formula & system & method & remark & result \\
\hline
gaseous Mo(EtCp)(NO) & name: (ethylcyclopentadienyl)(nitrosyl)molybdenum & G0W0@ωB97X-D3(BJ)//ωB97X-D3(BJ) & not checked against measurements; a ground state's spin is unsure & binding energy of occupied level 31 counted down from the HOMO, degenerate levels counted once 27.2 eV; binding energy of occupied level 32 counted down from the HOMO, degenerate levels counted once 33.1 eV \\
gaseous Ir(hfac)(C2H4)2 & name: bis(ethylene)(hexafluoroacetylacetonato)iridium & G0W0@ωB97X-D3(BJ)//ωB97X-D3(BJ) & not checked against measurements & binding energy of occupied level 31 counted down from the HOMO, degenerate levels counted once 20.6 eV; binding energy of occupied level 32 counted down from the HOMO, degenerate levels counted once 21.2 eV; binding energy of occupied level 33 counted down from the HOMO, degenerate levels counted once 22.2 eV; binding energy of occupied level 34 counted down from the HOMO, degenerate levels counted once 23.9 eV; binding energy of occupied level 35 counted down from the HOMO, degenerate levels counted once 24.4 eV; binding energy of occupied level 36 counted down from the HOMO, degenerate levels counted once 24.8 eV \\